V5ReN3 (space group Cm, no. 8) was studied in r2SCAN, from the Fermi surface, where its ⟨ω_p⟩ equals 3.54 eV. Within r2SCAN+rVV10, the (131) surface of Al2O (space group Fmmm, no. 69) is found to have a surface energy of 0.7 J m⁻². The (100) surface of orthorhombic SiS2 (space group Ibam, no. 72) was studied in r2SCAN+rVV10, where its surface energy equals 0.1 J m⁻². HgPt3S4 (space group P2_1/c, no. 14) was studied in TASK, where its computed energy difference ΔE_g between the smallest direct and fundamental band gaps in TASK equals 0.00 eV. rock-salt CaTe (space group Fm-3m) (temperature: 300) was studied in r²SCAN, where its lattice thermal conductivity κ_L in the c direction at room temperature from the phonon BTE with the r2SCAN functional equals 10.01 W/m·K. rhombohedral Mn5Al8 was studied in r²SCAN, where its largest atomic magnetic moment equals 3.19 μB, its saturation magnetisation μ_0M_s equals 0.00 T, its magnitude of the spin polarization at the Fermi level equals 0.00 % and its energy by which FM order is favored over the best competing order equals -30 meV per magnetic atom. Within r2SCAN with the coupling to phonons, ScTiN2 (space group I4_1/amd, no. 141) (spin-orbit: if heavy) is found to have a Sommerfeld coefficient γ (r2SCAN, SOC-corrected where applicable) of 4.89 mJ/(mol K²). Within r2SCAN, quasi-harmonic to first order, beta-MnSe is found to have an α_V/3 at room temperature (r2SCAN) of 3.1 10⁻⁶/K, an average linear thermal expansion coefficient from 300 to 1000 K calculated with r2SCAN of 3.6 10⁻⁶/K, a Grüneisen γ (300 K, r²SCAN) of 0.30 and a r2SCAN thermal pressure coefficient at room temperature of 0.47 MPa/K. TiNi4H (space group Cmmm) was studied in a learned potential, quasi-harmonic to first order, on a structure that the potential relaxed and DFT didn't, where its average linear thermal expansion coefficient at room temperature (machine-learning potential) equals 12.1 10⁻⁶/K, its MLIP-predicted mean CLTE, 300 K to 1000 K equals 13.9 10⁻⁶/K, its thermodynamic Grüneisen parameter at room temperature computed with a machine-learned interatomic potential equals 1.95, its constant-volume temperature derivative of pressure at room temperature from a machine-learned force field equals 6.84 MPa/K, its axial thermal expansivity along a at room temperature using a machine-learned force field equals 10.0 10⁻⁶/K and its coefficient of thermal expansion in the b direction at room temperature calculated with a machine learning interatomic potential equals 16.2 10⁻⁶/K. Mg5Bi2Sb8 (space group I4122) (temperature: 900, bands: hse06, doping: 19) was studied in Boltzmann transport at a constant relaxation time (r2SCAN's bands fitted to HSE06's, with spin-orbit coupling), where its thermopower at n = 10¹⁹ cm⁻³ and T = 900 K within the constant scattering time approximation equals -431 uV/K, its conductivity effective mass m*_c for 10¹⁹ cm⁻³ n-type doping at 900 K equals 0.36 m0, its complexity factor at 900 K under 10¹⁹ cm⁻³ electron doping equals 4.2, its power factor S²σ at optimal electron doping at 900 K for a relaxation time of 10 fs equals 45.1 μW/(cm K²), its (S²σ)_max for electron doping along the highest-PF axis (CRTA, τ = 10 fs, T = 900 K) equals 53.2 μW/(cm K²) and its n-type PF_best/PF_worst at 900 K and the optimal doping for the best axis equals 1.8. Within r²SCAN, Ba4CaTiNb2O12 (space group R-3m, no. 166) is found to have an atomic volume of 14 Å³/atom. Within PBEsol, Zr2NbBeB5 (space group P3m1) is found to have an electrical resistivity of a square nanowire 8 nm wide at room temperature of 36.6 micro-ohm cm. Within r2SCAN+rVV10, CdZn3Sb2Te3 (space group P2221) is found to have a magnetic moment of 0.0 Bohr magnetons per atom. GeSb2Se4 (space group R3m) was studied in r2SCAN+rVV10, where its ρ equals 5.78 g/cm3, its energy relative to competing phases equals 45 meV per atom and its cohesive energy (E_coh) equals 3.15 eV per atom. Within r2SCAN with independent particles and HSE06's gap, at long wavelengths, Tl4MgNb2O8 (space group C2/m, no. 12) is found to have a Δn(ω→0) in the IPA of 0.019 and a static refractive index in the independent-particle approximation of 2.09. Within PBEsol, TiVPt4 (space group Pmmm, no. 47) is found to have a B_0 of 262 GPa.